Computed values

formula; space group; system; functional; remark; result
Si4Y3Zn4 (011) surface; Immm, No. 71; -; r2SCAN; -; work function 4.12 eV
Hf3Tc2In; P4/mmm; -; r2SCAN; -; volume 18.7 Å³/atom
B2S6Sr3; C2/c, No. 15; -; HSE06; -; "calculated least direct gap 3.35 eV; calculated band gap with spin-orbit coupling 3.30 eV"
GeIn3O6; R-3, No. 148; -; r2SCAN; -; net moment 0.00 μB/atom
TeSe3O; P1; -; r²SCAN+rVV10; -; bulk modulus 15 GPa
CdGe2O5; P-1, No. 2; -; r2SCAN; -; "electronic permittivity 3.90; lowest optical vibration at Γ 68 cm⁻¹; highest vibration at Γ, with the longitudinal shift 860 cm⁻¹; lowest polar vibration 83 cm⁻¹; static birefringence 0.543"
CoCu2O6Te; I2_12_12_1, No. 24; -; r²SCAN+U; -; bulk modulus 165 GPa
CdS3Zn2; Cc, No. 9; -; r²SCAN with the gap of HSE06, with independent particles; -; highest principal refractive index at 1550 nm 2.31
Li2Cu3Si; R-3m; -; phonons alone in r²SCAN, at 300 K; -; "mean free path of electrons at 300 K 8.6 nm; phonon-limited resistivity at 300 K in r2SCAN, with any correction for spin-orbit coupling 12.51 μΩ cm"
CaGa10O16; R3m, No. 160; temperature: 300, mass of: Ga, mass: 27.0; Boltzmann equation in r²SCAN, with Ga's mass set to 27; -; "share of the lattice thermal conductivity that is tunnelling between modes at 300 K by the Boltzmann equation in r2SCAN, with one element's mass changed 21.64 %; share of the heat-carrying phonons' scattering that is by four-phonon collisions at 300 K by the Boltzmann equation in r2SCAN, with one element's mass changed 6.1 %; free path beyond which half of the heat is carried at 300 K by the Boltzmann equation in r2SCAN, with one element's mass changed 29.8 nm; lattice thermal conductivity along a at 300 K by the Boltzmann equation in r2SCAN, with one element's mass changed 4.70 W/(m K); lattice thermal conductivity along b at 300 K by the Boltzmann equation in r2SCAN, with one element's mass changed 4.70 W/(m K); lattice thermal conductivity along c at 300 K by the Boltzmann equation in r2SCAN, with one element's mass changed 6.21 W/(m K)"
Ag5Cd5Sr2; Pmmm, No. 47; -; phonons alone in r²SCAN, at 300 K; -; mean free path of electrons at 300 K in r2SCAN 10.6 nm
MgMnO3; R-3; -; HSE06; without scattering by spins; "lattice thermal conductivity along a at 300 K by the Boltzmann equation in HSE06 23.51 W/(m K); lattice thermal conductivity along b at 300 K by the Boltzmann equation in HSE06 23.51 W/(m K); lattice thermal conductivity along c at 300 K by the Boltzmann equation in HSE06 16.74 W/(m K); mean lattice thermal conductivity with one isotope of each element at 300 K by the Boltzmann equation in HSE06 21.53 W/(m K); lattice thermal conductivity in its best direction at 300 K by the Boltzmann equation in HSE06 23.51 W/(m K)"